First-principles data

1T-TiCl₂ was studied in r2SCAN+rVV10, where its V/N equals 21.7 Å³ per atom.
Within r2SCAN, NaBaFe₄As₄ (space group #65) is found to have an E_f of -0.50 eV per atom.